Calculated properties

| Compound | Symmetry | Case | Method | Remark | Specific surface energy [J/m2] | expt. |
|---|---|---|---|---|---|---|
| NbReSi4 | C2/m | (100) facet, film thickness 4.0 Å | PBE | - | 2.02 | - |
| CoPtNi | I4mm | (110) surface, 3.7 Å film | EAM (force field) | - | 2.50 | - |
| SrMg2CO | P3m1 | (11-20) facet, film thickness 3.7 Å | MACE-MPA-0+D3(BJ) (machine-learned potential) | - | 1.02 | - |
| Cu2Sb-type MnAlGe | P4/nmm | (100) surface, 5.8 Å film | PBE | doubtful: it includes the strain energy of another functional's geometry | 1.44 | - |
| LaNiSi | I41md | (110) facet, film thickness 7.3 Å | PBEsol | doubtful: it includes the strain energy of another functional's geometry | 1.33 | - |
| K2PbPCl | Cmmm | (100) surface, 9.8 Å film | LDA | - | 0.23 | - |
| TiAg | P4/nmm | (100) surface, 7.1 Å film | optB86b-vdW | doubtful: it includes the strain energy of another functional's geometry | 1.88 | - |
| HfTiN | Cmmm | (010) surface, 11.2 Å film | r²SCAN | doubtful: it includes the strain energy of another functional's geometry | 2.83 | - |
| In3PAs2 | Imm2 | (100) facet, film thickness 8.5 Å | PBE | doubtful: it includes the strain energy of another functional's geometry | 0.47 | - |
| Rb4HCl3 | P4/mmm | (110) facet, film thickness 6.5 Å | PBE | doubtful: it includes the strain energy of another functional's geometry | 0.09 | - |
| Ti2MoSi6 | C222 | (001) facet, film thickness 13.0 Å | LDA | doubtful: it includes the strain energy of another functional's geometry | 2.36 | - |
| GaAl5N6 | P31m | (10-10) facet, film thickness 4.7 Å | PBEsol | - | 2.52 | - |
| GeSi2N4 | P21/m | (010) facet, film thickness 7.4 Å | SCAN | doubtful: it includes the strain energy of another functional's geometry | 2.73 | - |
| WAlN2 | P3m1 | (11-20) facet, film thickness 6.0 Å | PBE | - | 1.26 | - |
| stishovite (SiO2) | - | (001) facet, film thickness 8.0 Å | non-SCC DFTB (tight binding) | - | 2.24 | SiO2 (amorphous): mean surface energy = 0.259 J/m² (296 K, surface enthalpy, dried precipitated silica gel, heat of solution calorimetry) |
| PdSn4 | Ccce | (001) facet, film thickness 9.8 Å | PBEsol | doubtful: it includes the strain energy of another functional's geometry | 0.79 | - |